First-principles data

We ran r2SCAN-D4/SMD//B3LYP-D4 with no outer waters on the reaction [Hf(OH)6]²⁻ + H4SiO4 ⇌ [Hf(H3SiO4)(OH)5]²⁻ + H2O in aqueous solution (ligand, in any protonation state: silicate) (remark: not checked against measurements, and ωB97M-V/SMD's mean absolute error on binding constants is 8.1 log units) and found that its log K at 25 °C is 9.2.